{"compound": "InAlP₂ (P-4m2) with 1.56% of the P sites occupied by C (3.4×10²⁰ cm⁻³)", "system": "ordered alloy supercell, periodic charge-neutral doping, pristine r2SCAN lattice constants, SOC not included", "method": "TASK on r²SCAN geometries", "remark": "the same calculation in HSE06 missed its lab check; the band edge that is followed isn't the host's outermost in this method", "calculated band gap change of the undoped host at the same hole concentration in a jellium background [eV]": 0.016}